Formula	Space group	Case	Theory	Density of electronic states g(E) within roughly 0.4 eV on either side of the Fermi level [states/eV per atom]
Ta2Y2C3	P-1	neutral C vacancy (V(C)) (next to 3 Ta and 3 Y), 35-atom simulation cell	HSE06	0.337
InAuTi4N2	P-6m2	neutral Ti-on-Au antisite defect (Ti(Au)), 32-atom simulation cell	PBEsol	0.649
BiZnCu	F-43m	neutral Zn-on-Bi antisite defect (Zn(Bi)), 24-atom simulation cell	r2SCAN	0.326
Ba2CaPt7B2	C2/m	neutral Pt vacancy (12-fold site), 36-atom cell	r2SCAN	0.251
Ag7Au	Fm-3m	-	PBEsol	0.269
InPd3Hf2	P-3m1	Al replacing In (Al(In)), 1/6 substitution	r2SCAN+SOC	0.577
ordered TaWSe2.5Te1.5	P1	neutral Se vacancy (V(Se)) (site 4 of 5), 24-atom simulation cell	r2SCAN+rVV10	0.333
HfPd6In	P4/mmm	neutral In vacancy, 32-atom cell	SOGGA	0.682